First-principles data

Sc4C2SbAs (P-6m2) (+1% biaxial strain in the (11-20) plane, other dimensions held) was studied in PET-MAD-S 1.6 (machine-learned potential), where its energy relative to the unstrained cell equals 2.365 meV/atom and its mean in-plane stress, positive in tension equals 2.157 GPa.
monoclinic Cu2ZnSnSe2Te2 (C2) (ε_[001] = +0.75%, uniaxial) was studied in r2SCAN, where its energy relative to the unstrained cell equals 0.182 meV/atom and its uniaxial stress, positive in tension equals 0.327 GPa.
monoclinic Sr2Bi2O2Se3 (C2/m) (biaxially strained by +1.5% in the (001) plane) was studied in MACE-MPA-0 (machine-learned potential), where its energy relative to the unstrained cell equals 3.131 meV/atom and its mean in-plane stress, positive in tension equals 1.278 GPa.
Within EAM (force field), L12 TiCo3 (Pm-3m) (ε_[111] = -1.5%, uniaxial) is found to have an energy relative to the unstrained cell of 2.026 meV/atom and a uniaxial stress, positive in tension of -3.437 GPa.
Within PBEsol, tetragonal BaSrTi2O6 (P4mm) (biaxially strained by -0.8% in the (001) plane) is found to have an energy relative to the unstrained cell of 1.744 meV/atom and a mean in-plane stress, positive in tension of -2.692 GPa.
Within r2SCAN, trigonal SrCuO6I (P-31c) (under biaxial strain of -3% in the (0001) plane, other dimensions fixed) is found to have an energy relative to the unstrained cell of 24.75 meV/atom and a mean in-plane stress, positive in tension of -9.882 GPa.
Within LDA, orthorhombic Ga2TeSe (Ima2) (biaxially strained by +3% in the (001) plane) is found to have an energy relative to the unstrained cell of 9.146 meV/atom and a mean in-plane stress, positive in tension of 1.977 GPa.
Sc3As2Se (P-3m1) (+1.5% uniaxial strain along [11-20], other dimensions held) was studied in PET-OMat-S (machine-learned potential), where its energy relative to the unstrained cell equals 2.036 meV/atom and its uniaxial stress, positive in tension equals 2.088 GPa.
Within HSE06, TiZnAl (P63/mmc) (+2% uniaxial strain along [1-100], other dimensions held) is found to have an energy relative to the unstrained cell of 4.357 meV/atom and a uniaxial stress, positive in tension of 4.413 GPa.
tetragonal Cu3AsS4 (under biaxial strain of +2.4% in the (100) plane, other dimensions fixed) was studied in PET-OMAD-S (machine-learned potential), where its energy relative to the unstrained cell equals 10.48 meV/atom and its mean in-plane stress, positive in tension equals 3.732 GPa.
pyrite-type PbO2 (Pa-3) (+1% biaxial strain in the (001) plane) was studied in WC, where its energy relative to the unstrained cell equals 1.474 meV/atom and its mean in-plane stress, positive in tension equals 1.759 GPa.
Within PET-OMat-S (machine-learned potential), WIrCo2 (Cmcm) (+1.6% biaxial strain in the (010) plane, other dimensions held) is found to have an energy relative to the unstrained cell of 12.72 meV/atom and a mean in-plane stress, positive in tension of 9.646 GPa.
TiO2(B) (C2/m) (+0.5% uniaxial strain along [100]) was studied in r2SCAN, where its energy relative to the unstrained cell equals 0.158 meV/atom and its uniaxial stress, positive in tension equals 1.061 GPa.
orthorhombic In2Al2PAs3 (Cmm2) (biaxially strained by +3% in the (001) plane) was studied in MACE-MPA-0 (machine-learned potential), where its energy relative to the unstrained cell equals 9.818 meV/atom and its mean in-plane stress, positive in tension equals 2.101 GPa.
Within PET-OMAD-S (machine-learned potential), NbPdSi (Pnma) (+2% biaxial strain in the (001) plane) is found to have an energy relative to the unstrained cell of 10.96 meV/atom and a mean in-plane stress, positive in tension of 5.783 GPa.
Cs2Sr2PAs (P4mm) (-2.25% biaxial strain in the (001) plane, other dimensions held) was studied in r2SCAN, where its energy relative to the unstrained cell equals 6.537 meV/atom and its mean in-plane stress, positive in tension equals -1.125 GPa.
Within MACE-MPA-0 (machine-learned potential), hexagonal CsTiI3 (P6_3/mmc) (biaxially strained by -1% in the (10-10) plane) is found to have an energy relative to the unstrained cell of 0.693 meV/atom and a mean in-plane stress, positive in tension of -0.272 GPa.
CaIn2Te4 (I422) (-3% biaxial strain in the (001) plane) was studied in PET-OMAD-S (machine-learned potential), where its energy relative to the unstrained cell equals 10.42 meV/atom and its mean in-plane stress, positive in tension equals -1.782 GPa.
Within MACE-MPA-0 (machine-learned potential), orthorhombic AgCu2 (Cmcm) (shear strain of +1.5% between the [100] and [010] directions) is found to have an energy relative to the unstrained cell of 0.465 meV/atom and a shear stress of 0.704 GPa.
Within CHGNet 0.3.0 (machine-learned potential), TiRuSi (Pnma) (-4.5% biaxial strain in the (001) plane) is found to have an energy relative to the unstrained cell of 9.956 meV/atom and a mean in-plane stress, positive in tension of -2.671 GPa.
Within r2SCAN, tetragonal Zr5TaGe4 (P4/m) (biaxially strained by +2% in the (001) plane) is found to have an energy relative to the unstrained cell of 12.20 meV/atom and a mean in-plane stress, positive in tension of 4.725 GPa.
Within r2SCAN, monoclinic In2PAs (Pm) (under biaxial strain of +2.4% in the (001) plane, other dimensions fixed) is found to have an energy relative to the unstrained cell of 14.10 meV/atom and a mean in-plane stress, positive in tension of 3.279 GPa.
monoclinic Sr5N2Se2 (C2/m) (biaxially strained by -1.5% in the (001) plane) was studied in MACE-MPA-0 (machine-learned potential), where its energy relative to the unstrained cell equals 3.327 meV/atom and its mean in-plane stress, positive in tension equals -1.315 GPa.
PdCu2Al3 (P4/mmm) (-0.8% biaxial strain in the (001) plane) was studied in EAM (force field) (remark: doubtful: it relaxed to a cell whose proportions differ from the given one's by over 8%), where its energy relative to the unstrained cell equals 0.556 meV/atom and its mean in-plane stress, positive in tension equals -0.710 GPa.